DFT (r2SCAN) predicts that chalcopyrite cadmium tin phosphide (space group I-42d, no. 122) has a Frohlich mass (hole) of 0.30 m_e and a Frohlich mass (electron) of 0.076 m_e.

DFT (r2SCAN) gives chalcopyrite-type BeP$_2$Si a Frohlich mass (hole) of 0.55 m_e and a Frohlich mass (electron) of 0.37 m_e.

DFT (r2SCAN) predicts that W3MoS8 (space group P-6m2) has a Frohlich mass (hole) of 0.74 m_e and a Frohlich mass (electron) of 0.99 m_e.

DFT (r2SCAN) gives wurtzite boron phosphide a Frohlich mass (hole) of 0.39 m_e and a Frohlich mass (electron) of 0.35 m_e.